praseodymium indate perovskite, O_i defect, in the growth regime where the defect forms most readily / r2SCAN with HSE06 band edges / defect formation energy at the valence band maximum (q = +1) 1.93 eV / defect formation energy at the valence band maximum (q = 0) 2.70 eV / defect formation energy at the valence band maximum (q = -1) 5.09 eV / defect formation energy at the valence band maximum (q = -2) 7.27 eV
MgGaF5 in C2221, (010) surface, ending in 2 F over Mg, from the bulk band edges / HSE06 / conduction band minimum below the vacuum level 1.09 eV